## reactant complex of the gas-phase protolysis Pt(CH3)(cod)F + HF → Pt(cod)F2 + CH4, singlet; cod: 1,5-cyclooctadiene
ωB97M-V//ωB97X-D3(BJ) results
remark: not checked against measurements
enthalpy relative to the separated reactants at 298 K: -63.2 kJ/mol

## non-crystalline In-Ga oxide of metal composition In:Ga = 1:2, Ga atom (bonded to 4 O; 3.57 Å from the defect) at interstitial H (charge -1; as H on metal; nearest metals Ga at 1.5 Å, Ga at 2.5 Å, Ga at 3.0 Å, Ga at 3.1 Å and Ga at 3.3 Å)
r2SCAN results
remark: such values missed their lab check; a learned potential made the glass; usually not the lowest form at this charge
quadrupole interaction constant C_Q of the ⁷¹Ga nucleus: -15.8 MHz
electric field gradient asymmetry parameter: 0.17

## polar Pca2₁ ZrO$_{2}$ with cation-site fractions of 3.12% Ba and 3.12% W, zero stress, one Zr$_{30}$BaWO$_{64}$ SQS supercell, coherent switching, oxygen moving across the cation planes, Pbcm pathway
PBEsol results
remark: not checked against measurements
switching barrier E$_{b}$: 121.4 meV per formula unit
energy difference between the reversed and initial states at fixed dopant positions: 0.4 meV per formula unit
spontaneous polarisation along c, taken as half the switched charge: 66.8 μC cm⁻²

## SnO$_{2}$ (amorphous), one Ar atom, at one cell's bottleneck, in a ring of 5 Sn and 5 O atoms, centred 1.63 Å from the nearest atom of the undisturbed glass, closest contact Ar to O 2.40 Å, at the transition state
r²SCAN+rVV10 results
remark: a learned potential made the glass; bonds of the glass change
highest harmonic eigenfrequency of the guest with the glass immobilised: 320 cm⁻¹
2nd highest harmonic eigenfrequency of the guest with the glass immobilised: 170 cm⁻¹

## bulk LiF (Fm-3m), etch reaction LiF(s) + en(g) → LiF(en)(g) (en = ethylenediamine)
HSE06-D3(BJ)//r²SCAN+rVV10 results
remark: only r2SCAN+rVV10 has a lab check's verdict
overall ΔE per removed atom: 1.74 eV

## cubic ordered Ga$_{0.75}$Al$_{0.25}$P (P$\bar{4}$3m), Pt substituting for Ga ($\mathrm{Pt_{Ga}}$), ordered alloy
r²SCAN with HSE06 band edges results
remark: spin-orbit coupling matters here, and is left out; less sure for a partly filled d or f shell; a charge may not be stable
(2+/+) CTL above the VBM: 0.05 eV
(2+/+) CTL below the CBM: 2.24 eV
(2-/3-) CTL above the VBM: 2.24 eV
(2-/3-) CTL below the CBM: 0.05 eV

## non-crystalline In-Zn oxide of metal composition In:Zn = 5:1, H atom (of a hydroxyl; nearest O at 0.993 and 1.79 Å; its O has In at 2.12 Å (which has 5 O), In at 2.21 Å (6 O)) at interstitial H (charge +1; as a hydroxyl; nearest metals In at 2.6 Å, In at 2.7 Å, In at 2.8 Å, In at 2.9 Å and In at 3.1 Å)
LAK on r²SCAN geometries results
remark: such values missed their lab check, which had only other elements; a learned potential made the glass
²H C_Q: 0.212 MHz
electric field gradient asymmetry parameter: 0.07

## bare α-Al2O3(1-102), C atom (bonded to O and 2 C; one of 2 alike) of intact adsorbed acetylacetone (enol), coverage 0.82 per nm²
PBEsol ΔSCF on r²SCAN+rVV10 geometries results
remark: not checked against measurements; at best metastable, as a reacted form is lower; less sure, as electrons probably drifted into a level that the hole pulls down
carbon 1s core-level binding-energy shift relative to C bonded to O and 2 C in gaseous Hacac, C-O 1.25 Å, C-C 1.43 to 1.50 Å: 0.23 eV